Calculations on Cu<sub>2</sub>Pt<sub>2</sub>Ta [#12] with DFT-r2SCAN yield an ε<sub>1</sub> at 633 nm of 8.1 and an imaginary part of the dielectric constant at a wavelength of 633 nm of 27.
With DFT-HSE06, we obtain for Sc<sub>2</sub>S<sub>3</sub> (discandium trisulfide) [#62] a computed energy band gap of 2.36 eV. Experimentally, Sc2S3 (Fddd) has a band gap of 2.8 eV.
With DFT-HSE06, we obtain for WRb<sub>2</sub>ClF<sub>6</sub> [#1] a largest sphere-integrated W moment magnitude of 0.44 Bohr magnetons.
Calculations on MnLiNaTe<sub>2</sub> [#156] with r²SCAN+rVV10 shifted to the HSE06 gap yield a computed absorption threshold measured from the band-gap energy of 0.18 eV, a direct absorption onset at α = 10 μm⁻¹ of 3.14 eV, an absorption coefficient at 589 nm from direct transitions of 0.00 per μm and an ideal PCE at 0.5 μm absorber thickness (direct transitions only) of 7.0 %.
Calculations on CuPN2 [I-42d] with DFT-r2SCAN yield a band gap pressure coefficient of -2.2 meV/GPa, a computed volumetric deformation potential of the energy gap of 0.49 eV, a computed direct-gap volume deformation potential a<sub>V</sub> of 0.27 eV and a bulk modulus B of 221 GPa.
With DFT-r2SCAN, we obtain for Ag3GeP7 [P21/m] a bulk modulus B of 76 GPa.
With DFT-r2SCAN, we obtain for U<sub>3</sub>NiNa<sub>4</sub>N<sub>8</sub> [#12] a computed SOC-corrected band gap of 0.50 eV.
With DFT-r2SCAN, we obtain for RbSbO<sub>2</sub> [#15] an average Bader charge of Rb of 0.85 e, an average Bader charge of Sb of 1.81 e and an average Bader charge of O of -1.33 e.
With r²SCAN shifted to the HSE06 gap, we obtain for GdLu(PO4)2 [I-4m2] a n<sub>∞</sub> of 1.71, a high-frequency relative permittivity of 2.92, a refractive index at a wavelength of 589 nm of 1.72, a zero-frequency electronic birefringence Δn(0) of 0.064, an optical anisotropy Δn (589 nm) of 0.066 and an Abbe number of 90.
Calculations on AcCa<sub>2</sub>TlTe<sub>4</sub> [#10] with r²SCAN + SOC yield a magnitude of the valence-band spin splitting of 0.00 meV, a valence-band spin-splitting strength α<sub>v</sub> of 0.00 eV Å, an energy separation of the spin-split conduction bands of 0.00 meV and a linear spin-splitting coefficient of the conduction band of 0.00 eV Å.
Calculations on FeMnMo [#166] with DFT-r2SCAN yield a ρλ along the worst axis of 25.9 ×10⁻¹⁶ Ω m² and a transport spin polarization P<sub>t</sub> of 3 %.
With r²SCAN+rVV10, we obtain for PuO<sub>2</sub>(O<sub>2</sub>)·4H<sub>2</sub>O [#15] a m*<sub>DOS</sub> (electrons) of 13 m_e, an effective DOS N<sub>c</sub> (T = 300 K) of 1.1e+21 cm⁻³, a separation between the lowest conduction band and the next one of the same spin of 0.01 eV, an energy separation to the opposite-spin conduction band minimum of 0.37 eV, a m<sub>h</sub>* (DOS) of 22 m_e and a VB effective density of states at room temperature of 2.6e+21 cm⁻³.
With DFT-r2SCAN, we obtain for Zn<sub>3</sub>AuCo<sub>2</sub> [#65] a lightness (L*) of 78, a redness (a*) of 0.00, a CIE 1976 b* coordinate of 0.00 and a chroma (C*<sub>ab</sub>) of 1.
With DFT-r2SCAN, we obtain for BaCa2Ag2 [Cmc21] an optical absorption per unit volume of a small spherical particle in water between 400 and 700 nm of 53 μm²/μm³ and an optical absorption per unit volume of a small spherical particle in water between 700 and 1350 nm of 5.6 μm²/μm³.
With r²SCAN shifted to the HSE06 gap + SOC, we obtain for Bi<sub>3</sub>LaO<sub>4</sub>Cl<sub>4</sub> [#38] a direct absorption onset at α = 1 μm⁻¹ of 3.60 eV, a computed absorption threshold measured from the band-gap energy of 0.38 eV, a direct absorption onset at α = 10 μm⁻¹ of 4.18 eV, an absorption coefficient at 589 nm from direct transitions of 0.00 per μm and an ideal PCE at 0.5 μm absorber thickness (direct transitions only) of 1.0 %.
Calculations on Sc<sub>4</sub>CN [#10] with DFT-r2SCAN yield an elastic tensor component C<sub>11</sub> of 175 GPa, an elastic tensor component C<sub>12</sub> of 27.2 GPa, an elastic tensor component C<sub>13</sub> of 26.7 GPa, an elastic tensor component C<sub>22</sub> of 230 GPa, an elastic tensor component C<sub>23</sub> of 57.1 GPa and an elastic tensor component C<sub>33</sub> of 233 GPa.
With DFT-r2SCAN, we obtain for BiIn<sub>5</sub>Ca<sub>6</sub> [#65] an In 5s orbital occupancy per atom of 1.6, an occupied In 5s band center relative to the Fermi level of -5.33 eV, an In 5p orbital occupancy per atom of 2.7, an occupied In 5p band center relative to the Fermi level of -1.67 eV, a Bi 6s orbital occupancy per atom of 1.8 and an occupied Bi 6s band center relative to the Fermi level of -11.05 eV.
Calculations on ordered Rb0.5K0.5SrBi [P4mm, no. 99] with DFT-HSE06 yield a computed min. direct gap of 1.27 eV, a computed SOC-corrected band gap of 0.83 eV and a computed SOC-corrected minimum direct gap of 0.83 eV.
Calculations on MoW<sub>3</sub>Se<sub>6</sub>S<sub>2</sub> [#156] with r²SCAN + SOC yield a magnitude of the valence-band spin splitting of 0.00 meV and an energy separation of the spin-split conduction bands of 18 meV.
Calculations on Ag2SnSeS2 [Cmc21] with r²SCAN+rVV10 yield a m*<sub>DOS</sub> (electrons) of 0.099 m_e, an effective DOS N<sub>c</sub> (T = 300 K) of 7.9e+17 cm⁻³, an energy difference between the first and second conduction bands of 1.06 eV, a hole effective mass of 1.1 m_e, a m<sub>h</sub>* (DOS) of 1.9 m_e and a VB effective density of states at room temperature of 6.8e+19 cm⁻³.
Calculations on Sn<sub>2</sub>PtCs [#63] with DFT-r2SCAN yield a lightness (L*) of 72, a redness (a*) of 2, a CIE 1976 b* coordinate of 12 and a chroma (C*<sub>ab</sub>) of 12.
Calculations on Al<sub>6</sub>AuY<sub>2</sub>Si<sub>4</sub> [#166] with DFT-r2SCAN yield an unscreened plasma energy of the conduction electrons of 4.12 eV, a smallest principal value of unscreened ħω_p of 1.39 eV, a lowest plasmon energy ħω_pl of 15.53 eV, a percentage of solar radiation absorbed by an opaque slab of 49 %, a T<sub>vis</sub> of a 10 nm film of 24 % and a width of the photon-energy range with hyperbolic dispersion of 0.48 eV.
Calculations on NiMgSc [#63] with DFT-r2SCAN yield a shear elastic modulus of 28.8 GPa, an E of 75.2 GPa, a Poisson ratio of 0.30, a ρ<sub>calc</sub> of 3.81 g/cc, a bulk modulus B of 63.0 GPa and an A^U of 2.6.
With r²SCAN+rVV10, we obtain for Bi<sub>2</sub>Cs<sub>3</sub>I<sub>3</sub>Cl<sub>6</sub> [#164] an average Bader volume of Cs of 42.6 Å3, an average Bader volume of Bi of 21.3 Å3, an average Bader volume of I of 48.7 Å3 and an average Bader volume of Cl of 38.1 Å3.
With r²SCAN + SOC, we obtain for PtAgPS<sub>2</sub> [#36] a magnitude of the valence-band spin splitting of 0.00 meV, a valence-band spin-splitting strength α<sub>v</sub> of 0.10 eV Å and an energy separation of the spin-split conduction bands of 7 meV.
Calculations on Ti6PdN [P-1] with DFT-r2SCAN yield a 3d-projected local density of states at the Fermi level per eV per titanium atom of 0.95, a 4d-projected local density of states at the Fermi level per eV per palladium atom of 0.26 and a 2p-projected local density of states at the Fermi level per eV per nitrogen atom of 0.039.
Calculations on HfZr2Al2 [P4/mbm] with DFT-r2SCAN yield a volume per atom of 20.2 Å3/atom.
With DFT-r2SCAN, we obtain for HfPuLiS<sub>4</sub> [#74] a hull distance of 29 meV/atom, an energy of cohesion of 5.17 eV/atom, a ρ<sub>calc</sub> of 5.53 g/cc and a SOC-corrected formation energy of -1.866 eV/atom.
With DFT-r2SCAN, we obtain for ZrPtZn2 [Cmcm] a 4d-projected local density of states at the Fermi level per eV per zirconium atom of 1.36, a 5d-projected local density of states at the Fermi level per eV per platinum atom of 0.24 and a 3d-projected local density of states at the Fermi level per eV per zinc atom of 0.016.
Calculations on Ni5AlP2 [Immm] with DFT-r2SCAN yield an optical absorption per unit volume of a small spherical particle in water between 400 and 700 nm of 23 μm²/μm³ and an optical absorption per unit volume of a small spherical particle in water between 700 and 1350 nm of 5.0 μm²/μm³.
With DFT-r2SCAN, we obtain for Ag<sub>2</sub>IrLa<sub>5</sub> [#55] a density of states at the Fermi level of 1.05 per eV per atom.
With DFT-r2SCAN, we obtain for V<sub>3</sub>TiC [#62] an E<sub>f</sub> of -0.34 eV/atom.